DFT results

Calculations on the initial uptake of bis(ethylbenzene)molybdenum after the inhibitor aniline (100 Pa; a layer with a one-molecule gap in each cell wherever it stays) on bare TiN(100) versus amorphous SiO2 with 4.1 OH per nm² (precursor at 10 Pa) with transition-state theory on r²SCAN+rVV10 (no better than guessing on published processes) (remark: this method missed its lab check on sticking probabilities; first steps on ideal surfaces, not a film's selectivity; one patch of a glass that a learned potential made; the limits are for a further step that takes 1 s or no time; the slab has a lower form; this approach missed its lab check on selectivity; uptake on SiO2 is rough; uptake on TiN(100) is rough) yield a lower bound on log₁₀(r_TiN(100)/r_SiO₂) at 150 °C of -10.0, a lower bound on log₁₀(r_TiN(100)/r_SiO₂) at 250 °C of -8.1, a lower bound on log₁₀(r_TiN(100)/r_SiO₂) at 350 °C of -6.5, a log10(r_TiN(100)/r_SiO₂) upper bound (150 °C) of -8.5, a log10(r_TiN(100)/r_SiO₂) upper bound (250 °C) of -4.2 and a log10(r_TiN(100)/r_SiO₂) upper bound (350 °C) of -1.1. Calculations on Ti(CH3)2Cp2 adsorbed on Si-terminated C54-TiSi2(111) precovered with 17.6 Ti per nm² (1.82 nm² cell) with RPBE//rev-vdW-DF2 (remark: the same calculation in rev-vdW-DF2 missed its lab check on clean surfaces; the program warned about an electronic state; it may split as it lands; it binds differently on the clean surface) yield a change in adsorption energy relative to the clean surface (positive = weaker binding) of -1.10 eV. Calculations on an isolated pair of neutral Sb and La atoms (lowest electronic state found, classical scattering by the repulsive part of the potential, by centre-of-mass energy) with scalar-relativistic MP2 (remark: not checked against measurements) yield an elastic momentum-transfer cross section Qm at 100 eV of 6.30 Å² and an elastic momentum-transfer cross section Qm at 300 eV of 3.89 Å². Calculations on the reaction [C4H10O3P]* + Ru(tmm)(CO)3 → [C4H10O3P]Ru(tmm)(CO)2* + CO (Ru(tmm)(CO)3 = tricarbonyl(trimethylenemethane)ruthenium) at a full inhibitor layer of butylphosphonic acid (bound by BuPO3H2 + OH* → PC4H10O3* + H2O; 5.4 per nm²), less one molecule per cell, on amorphous Al₂O₃ with 7.2 OH/nm² (1.11 nm² cell, gas at 10 Pa) with transition-state theory on HSE06-D3(BJ)//r²SCAN+rVV10 (remark: not checked against measurements; one patch of a glass that a learned potential made; the reference layer relaxed to a lower form; the slab has a lower form; with estimated vibrations) yield an Arrhenius activation energy for reaction from the adsorbed state (250 °C) of 1.69 eV, a log10 k_fwd (k_fwd in s⁻¹, adsorbed reactant) at 250 °C of -4.3, a decadic logarithm of the reverse reaction rate constant, k in s⁻¹, at 250 °C of 11.0, an Arrhenius desorption energy E_des of the gaseous product, T = 250 °C of 0.26 eV, a 250 °C desorption rate constant of the gaseous product, as log10(k/s⁻¹) of 12.6 and a log10 of the reaction probability at 250 °C of -17.4. With scalar-relativistic CCSD(T), we obtain for the In–Ir pair (neutral atoms, isolated) (lowest electronic state found, relative to the separate atoms) (remark: not checked against measurements) an interaction potential at an internuclear distance of 0.9 Å of 465.8 eV and an interaction potential at an internuclear distance of 1 Å of 294.3 eV. With PBE0-D3(BJ)//ωB97X-D3(BJ), we obtain for gaseous TaF⁺ (quartet, cation of: tantalum monofluoride) (remark: the doublet is spin-contaminated, so the true gap may differ much) a change in electronic energy from quartet to doublet of 0.48 eV. With GGA-PBEsol, we obtain for InPtLi₂ (F4̄3m, cubic) (remark: not checked against measurements) a ballistic conductance per unit area across the (001) plane of 0.831 ×10¹⁵ S/m², a ballistic conductance per unit area across the (110) plane of 0.791 ×10¹⁵ S/m², a ballistic conductance per unit area across the (111) plane of 0.796 ×10¹⁵ S/m² and a mean ballistic G/A, averaged over all planes of 0.805 ×10¹⁵ S/m². Calculations on Zn on B's site in cubic BAs (F-43m) (charge -1) with GGA-PBEsol yield an onsite force constant Φii of the zinc atom along any direction of 14.5 eV/Å². Calculations on the gas-phase reaction InH2Me → InHMe + H with ωB97M(2)//PBE0-D3(BJ) (remark: not checked against measurements) yield a ΔH_diss(298 K) of the bond of 300.0 kJ mol⁻¹. With r²SCAN, we obtain for AlNi (Pm3̄m, cubic) (in tension along [110], other stresses relaxed) (remark: past the first instability in r2SCAN) an energy relative to the unstrained structure at 25% tensile strain of 342.2 meV atom⁻¹ and an energy relative to the unstrained structure at 27.5% tensile strain of 388.6 meV atom⁻¹. With harmonic transition-state theory on RPBE//rev-vdW-DF2, we obtain for the dissociation step *Si(CH₃)(OH) → *SiCH₃ + *OH on the (0001) facet of Ru a log₁₀ of the forward rate constant kf (s⁻¹) at 200 °C of 4.8, a log₁₀ of the forward rate constant kf (s⁻¹) at 300 °C of 6.3, a log₁₀ of the forward rate constant kf (s⁻¹) at 400 °C of 7.3 and a log10(k_rev/s⁻¹) at 300 °C, per site at unit coverages of 8.1. Calculations on a rutile TiO₂ supercell (8 formula units) with 2 La and 1 Mo substituting for Ti atoms (lowest arrangement found, stress-free, space group P1, the ideal rutile cell's axes a ≤ b) with GGA-PBEsol (remark: not checked against measurements; the rutile cell is partly reconstructed) yield an a-axis length of 5.026 Å, a b-axis lattice constant of 5.088 Å, a unit-cell dimension c of 3.224 Å, a volume per formula unit of 39.67 Å^3 and a maximum deviation of the cell angles from 90° of 12.2 °. Calculations on the gas-phase dissociation GeCl4(NH3)⁺ (in loosely held pieces) → GeCl3(NH3)⁺ + Cl with ωB97M-V//ωB97X-D3(BJ) (remark: not checked against measurements; DFT may falsely share the charge between the ion's pieces) yield an energy of dissociation at 0 K of 0.31 eV. Calculations on La on Mo's site in 2H-MoS2 (P63/mmc) with r²SCAN+rVV10 (remark: this charge state isn't settled) yield a Q_Bader(La), q = -1 of 1.54 e. With optB88-vdW//rev-vdW-DF2, we obtain for the reaction CH2N* → CH2* + N* on Mo/N-terminated β-Mo2N(001) (remark: the same calculation in rev-vdW-DF2 missed its lab check) an intrinsic activation energy of the surface step, from the adsorbed reactant of 1.24 eV. With r²SCAN, we obtain for a Si dangling bond (backed by two O and one Si) near the interface of SiO2 on Si(110) (1.4 Å into the amorphous SiO2 from interface 1, total charge 0, reaction: Si• + NH3 → Si-NH2 + H) (remark: one path at one site in one model; the released atom ends up bonded, not free; an end point may not be fully relaxed; more than one step, with one saddle converged; the path dips below its end; not checked against measurements) an activation energy of the reverse reaction of 0.71 eV. With r²SCAN + transition-state theory, we obtain for an O vacancy in amorphous InGaZnO4 (cooled at 270 K/ps) (168-atom sample no. 3) (remark: a learned potential made the glass; not checked against measurements; corrected for the glass's own relaxation) a log₁₀ Dq (cm² s⁻¹), q = +2, at 100 °C of -20.4, a log₁₀ Dq (cm² s⁻¹), q = +2, at 200 °C of -16.5, a log₁₀ Dq (cm² s⁻¹), q = +2, at 300 °C of -13.9 and a log₁₀ Dq (cm² s⁻¹), q = +2, at 400 °C of -12.2. With harmonic transition-state theory on r²SCAN+rVV10//rev-vdW-DF2, we obtain for the reaction Mo(EtCp)* → Mo(cyclo[C(CHCH3)CHCHCHCH])* + H* on Mo(110) (remark: the same calculation in rev-vdW-DF2 missed its lab check on barriers) a log₁₀ of the forward rate constant kf (s⁻¹) at 200 °C of 10.9, a log₁₀ of the forward rate constant kf (s⁻¹) at 300 °C of 11.2, a log₁₀ of the forward rate constant kf (s⁻¹) at 400 °C of 11.5 and a log10(k_rev/s⁻¹) at 300 °C, per site at unit coverages of 4.0. Calculations on a Ga atom (bonded to 5 O; to 4 O without the defect; 3.27 Å from the defect) at an O vacancy (charge +2; the missing O was bonded to 2 In, 1 Ga and 1 Zn; nearest metals In at 2.1 Å, In at 2.3 Å, Ga at 2.4 Å, Zn at 2.9 Å and Ga at 3.3 Å) in amorphous In-Ga-Zn oxide (In:Ga:Zn = 3:1:2) with r²SCAN (remark: such values missed their lab check; a learned potential made the glass; includes a lasting rearrangement of the glass; the sign means little, as η is near 1) yield a ⁷¹Ga quadrupole coupling C_Q (eQV_zz/h) of -23.4 MHz and an asymmetry parameter η of the electric field gradient tensor of 0.98. With r²SCAN+rVV10, we obtain for the reaction O-H* + B2H6 → O-B2H5* + H2 on amorphous HfO₂ with 6.7 OH/nm² (1.19 nm² cell) (remark: one patch of a glass that a learned potential made; other bonds change too) a d_B-O (new bond, product state) of 1.38 Å. With ωB97X-D3(BJ), we obtain for gaseous HfCl3(OCH2CF3) (name: trichloro(2,2,2-trifluoroethoxo)hafnium) an E_ZPE of 1.398 eV. With PBEsol ΔSCF on r²SCAN+rVV10 geometries, we obtain for a Cl atom (bonded to Al, and to Mg of the surface; one of 2 alike) of intact adsorbed AlCl3 on clean MgO(100) surface (coverage 0.71 per nm²) (remark: its lab check passed, but had no case like this) a Cl 2p3/2 binding energy (referenced to the vacuum level of the adsorbate-free surface, calibrated to one measured line) of 203.86 eV. Calculations on the gas-phase dissociative electron attachment e⁻ + Si(nPr)Cl2 → Si(nPr)Cl⁻ + Cl with r²SCAN-D4//ωB97X-D3(BJ) (remark: not checked against measurements) yield a thermodynamic threshold energy at 0 K of 2.59 eV. Calculations on SiFI₂* ⟶ SiFI* + I* at the Si-terminated (011) facet of RhSi (MnP structure type, lattice constants b < a < c) with RPBE//rev-vdW-DF2 (remark: no saddle was found on the path) yield a barrier along the proposed path, relative to the adsorbed reactant of 0.00 eV.